| crystal | space group | measured | functional | result |
|---|---|---|---|---|
| MoTiN2 | P-6m2, hexagonal | - | DFT (r2SCAN) | calculated density 7.35 g/cm^3; atomization energy per atom 6.05 eV/atom; density of states at the Fermi level 0.443 per eV per atom |
| SnCo | P213, cubic | - | DFT-PBEsol | calculated density 9.78 g/cm^3; ΔE vs. competing phases 155 meV atom⁻¹; density of states at the Fermi level 0.34 per eV per atom |
| cubic AlKO2 | - | - | DFT (r2SCAN) | calculated density 2.56 g/cm^3; ΔE vs. competing phases 80 meV atom⁻¹; atomization energy per atom 5.26 eV/atom |
| Mg2BN2Br | R-3m, rhombohedral | Mg2BN2Br (monoclinic): density = 3.004 g/cm³ (powder, X-ray density) | DFT (r2SCAN) | calculated density 3.23 g/cm^3; ΔE vs. competing phases 33 meV atom⁻¹; atomization energy per atom 4.66 eV/atom |